1. Ba₃Sr₃Sb₂N₂ (R3̄m): DFT-HSE06 computed energy gap 0.8 eV
2. (100)-oriented Pb₈Zr₄Ti₃SiO₂₄ surface (I4mm): DFT-r2SCAN IP 5.3 eV
3. Mg₂Ag₃Ga (Cmmm), Heᵢ center: DFT-r2SCAN binding energy (BE) of one additional He atom -2.20 eV, effective volume of one added helium atom 24.5 Å³, total magnetic moment of the cell with one extra He atom relative to the pristine cell 0.00 Bohr magnetons
4. AuPS (Pnma): DFT-HSE06 computed smallest direct gap 0.90 eV, computed E_gap with SO coupling 0.64 eV
5. ZnInAsSe (R3m): r2SCAN+rVV10 volume per atom 25 Å^3/atom
6. CsDyCdSe3 (Cmcm), neutral Se vacancy: r2SCAN+rVV10 (remark: 4f moments left out) total magnetic moment change ΔM upon vacancy formation 0.00 Bohr magnetons
7. (011)-oriented La₂AgN surface (Cmcm): DFT-r2SCAN work function Φ 2.8 eV
8. Pd3Ge (I4/mcm), (211) surface: RPBE work function Φ 4.5 eV
9. (010)-oriented MgCuZn surface (Imma): DFT-r2SCAN specific surface energy 1.4 J/m2
10. Sr₂Bi₂O₂S₃ (C2/m): DFT-r2SCAN volume per atom 23 Å^3/atom
11. Ga₂BiSb (I4̄2d): DFT-r2SCAN modulus of rigidity 30 GPa, E 74 GPa
12. Zr2Ti2Co2Al5 (P2/m): DFT-r2SCAN formation energy from the elements -0.4 eV/atom
13. Sc₂MnNi₃ (R3̄m): DFT-r2SCAN total magnetic moment per atom 0.6 μB/atom
14. Zr₂SnO₆ (C2/m): r2SCAN+U bulk modulus B 218 GPa
15. MgCd₂₄Be₇Se₃₂ (P4̄3m): r2SCAN+rVV10 formation energy from the elements -0.8 eV/atom
16. CdAlSbS (R3m): DFT-r2SCAN calculated density 4.45 g/cm3, E_compound − E_competing phases 18 meV atom⁻¹, energy of cohesion 3.12 eV/atom